First-principles data

Q: What does HSE06 give for an aluminum-on-indium substitution in InNbO₄ (P2/c, No. 13) (25% Al)?
A: The a-axis lattice constant is 4.743 Å, the b-axis length is 5.722 Å, the c is 5.080 Å, the mean distance between the dopant and its 6 nearest neighbours is 1.984 Å and the volume change per atom is -4.332 %.

Task: estimate the r2SCAN result for CaAuBi (Cmc2₁, No. 36).
Answer: a-axis lattice constant 4.806 Å, b-axis length 8.323 Å and c 7.859 Å

Q: What does HSE06 give for a (100) slab of ScRhPtIn (about 11 Å thick, with Ga for the outermost In) (remark: doubtful)?
A: The work function Φ is 3.9 eV.

Q: What does HSE06 give for the (010) surface of Pb3Zn2S5 (C2/m) (6.1 Å film)?
A: The average nearest-neighbor distance is 2.419 Å, the slab thickness between the outermost nuclei is 4.354 Å and the shortest interatomic distance is 2.200 Å.

Q: What does HSE06 give for Ba₃LaRuZnO₈ (Amm2, No. 38)?
A: The net magnetization is 0.2 μ_B/atom.

Q: What does r2SCAN give for a bromine-on-sulfur substitution (5-fold site) in Sc₃S₄ (P1̄, No. 2) (1 in 16)?
A: The substitution energy E_sub is 1.4 eV.

Task: estimate the r2SCAN result for a (110)-oriented surface of Ga₇Al₃ (C2/m, No. 12) (7.7 Å film).
Answer: average nearest-neighbor distance 2.681 Å, slab thickness between the outermost nuclei 7.240 Å and shortest interatomic distance 2.492 Å

Task: estimate the HSE06 result for a silicon-on-germanium substitution in Cu₂GeO₃ (Cc, No. 9) (16.7% Si).
Answer: calculated largest gap near E_F 1.804 eV and calculated electronic gap between occupied and empty levels 1.804 eV

Q: What does HSE06 give for Ca₂LaNbO₆ (Pc, No. 7)?
A: The a-axis lattice constant is 5.646 Å, the b-axis length is 5.894 Å and the c is 9.919 Å.

Q: What does r2SCAN give for a (101̄0)-oriented surface of MoCo₅ (P6̄2m, No. 189) (7.5 Å film)?
A: The average nearest-neighbor distance is 2.435 Å, the slab thickness between the outermost nuclei is 6.240 Å and the shortest interatomic distance is 2.364 Å.

Task: estimate the HSE12 result for MgV₂Cl₆ (C2/m, No. 12) (remark: not the ground state).
Answer: net magnetization 0.7 μ_B/atom

Q: What does PET-OMAD-S (machine-learned potential) give for RbNbI₆ (R3̄, No. 148)?
A: The compression modulus is 10 GPa.

Q: What does r2SCAN+D3(BJ) give for a 2D sheet of SiS (Cmc2₁, No. 36) (1 layer)?
A: The cleavage energy E_cl is 0.3 J m-2.

Task: estimate the HSE06 result for an oxygen-on-nitrogen substitution in Zr₃InN₂ (P6₃/mmc, No. 194) (1 in 12).
Answer: electronic density of states near the Fermi level (within about 0.4 eV) 0.350 states/eV per atom

Task: estimate the r2SCAN result for a (100) slab of SrZn₂As₂ (about 8 Å thick (on the ordered crystal's own axes)).
Answer: calculated direct band gap 0.322 eV

Task: estimate the HSE12s result for the (100) surface of SrZn2Ge2 (P4/nmm) (8.7 Å film) (remark: doubtful: it includes the strain energy of another functional's geometry).
Answer: surface energy σ 0.7 J m-2

Q: What does r2SCAN give for the (100) surface of BaAg2HfSe4 (I222) (10.0 Å film)?
A: The calculated direct band gap is 1.034 eV.

Task: estimate the HSE06 result for neutral antisite platinum on the nickel sublattice in Zr₂PtNiGe₄ (Pm, No. 6) (32-atom cell, from the pure elements) (remark: doubtful: it includes the strain energy of another functional's geometry).
Answer: formation enthalpy -0.7 eV

Task: estimate the r2SCAN+rVV10 result for Cu2MnSiSe4 (Pmn21).
Answer: maximum local spin moment 4.388 μB

Q: What does r2SCAN give for a (100)-oriented surface of LaAu₂GaSn (P4/nmm, No. 129) (6.8 Å film)?
A: The electronic density of states near the Fermi level (within about 0.2 eV) is 0.635 states/eV per atom.

Q: What does MACE-MPA-0 (machine-learned potential) give for a strontium-on-calcium substitution in Ca₂PtNi₃ (R3̄m, No. 166) (1 in 8)?
A: The substitution energy E_sub is 0.6 eV.

Q: What does SevenNet-l3i5 (machine-learned potential) give for VPd6CuAu (Cm)?
A: The shear modulus (VRH average) is 45.56 GPa, the Young's modulus (Voigt–Reuss–Hill average) is 125.0 GPa, the highest Gamma-point phonon wavenumber of the calculated cell is 194.1 1/cm, the mixing enthalpy with respect to C2/m VPd₆Au₂ and C2/m VPd₆Cu₂ is 7.259 meV per atom, the polycrystalline Poisson's ratio ν (Hill average) is 0.371 and the polycrystalline longitudinal elastic wave velocity v_l is 4.378 km/s.

Task: estimate the HSE06+D3 result for a 2D sheet of O3-NiO₂ (1 layer).
Answer: calculated band-gap energy 3.2 eV

Q: What does SevenNet-l3i5 (machine-learned potential) give for CaZrO₃ (Cmcm, No. 63) (remark: without LO-TO splitting)?
A: The maximum zone-center phonon frequency (no LO-TO splitting) is 685 1/cm.

Q: What does r2SCAN give for a (010)-oriented surface of Ca₂GaSi (Amm2, No. 38) (4.4 Å film)?
A: The average nearest-neighbor distance is 2.669 Å, the slab thickness between the outermost nuclei is 3.336 Å and the shortest interatomic distance is 2.417 Å.

Task: estimate the HSE06 result for CsRb₂In₉ (I4̄m2, No. 119) (remark: doubtful: it includes the strain energy of another functional's geometry).
Answer: mixing enthalpy with respect to I4̄m2 CsIn₃ and I4̄m2 RbIn₃ 3.946 meV per atom

Task: estimate the LDA result for the neutral silicon vacancy (next to 2 C) in GeSiC (Cm, No. 8) (36-atom cell).
Answer: electronic density of states near the Fermi level (within about 0.4 eV) 0.185 states/eV per atom

Q: What does r2SCAN give for BaSrBiAt (R3m, No. 160)?
A: The calculated largest gap near E_F is 1.315 eV and the calculated electronic gap between occupied and empty levels is 1.315 eV.

Task: estimate the HSE06 result for Pb substituting for Fe in K2TlFeO4 (I-4) (1 in 4) (remark: not the ground state; doubtful).
Answer: calculated largest gap near E_F 0.763 eV

Task: estimate the HSE06 result for a (101)-oriented surface of V₅GaGe₂ (I4/mcm, No. 140) (4.3 Å film).
Answer: electronic density of states near the Fermi level (within about 0.2 eV) 0.660 states/eV per atom

Task: estimate the HSE06 result for a neutral P-on-Se antisite (site 6 of 6) in YTlP2Se6 (P21) (40-atom cell, from the pure elements) (remark: doubtful: it includes the strain energy of another functional's geometry).
Answer: formation enthalpy 2.3 eV

Q: What does r2SCAN give for a (110) film of Y2ZnIn (about 10 Å thick, with Pb for the outermost In)?
A: The work function Φ is 3.6 eV.